crystal	case	functional	remark	In 1s binding energy shift without final-state effects, relative to the In average in the defect-free film [eV]	In 1s binding energy shift without final-state effects, relative to the same atom in the absence of the defect [eV]
amorphous InGaZnO4	In atom (neighbours O at 2.09, 2.09, 2.14 and 2.30 Å; H at 1.84 Å; nearest metal Ga at 3.14 Å; 1.84 Å from the defect) at an O vacancy holding one H (charge -1; as H on metal; the missing O was bonded to 1 In, 2 Ga and 1 Zn; nearest metals Ga at 2.0 Å, Zn at 2.0 Å, Ga at 2.2 Å, In at 2.4 Å and Zn at 3.3 Å)	r²SCAN	not checked against measurements; a learned potential made the glass; it may ionize in a larger cell; metals trap two of the electrons, and in HSE06 such forms are almost never as stable as charge +1; without the cell's charged background, about 0.2 eV higher per unit of positive charge; with the core hole its sign may differ	-0.18	-0.19